Co$_{2}$MnAl(110) grown on Ca(110) by r2SCAN+rVV10 -> work of interfacial separation 2.08 J/m^2, shortest interatomic distance across the interface 2.72 Å, work function of Co$_{2}$MnAl minus that of Ca 2.00 eV